Formula & Symmetry & Case & Theory & Result \\
\hline
hexagonal Re₂C & P6₃/mmc & neutral Cᵢ, 24-atom supercell, Re-rich conditions & SevenNet-l3i5 (machine-learned potential) & defect formation energy 2.5 eV \\
(010) orthorhombic PtSi surface & Pnma & 5.4 Å thick film & PBEsol & surface energy per unit area 1.7 J/m^2 \\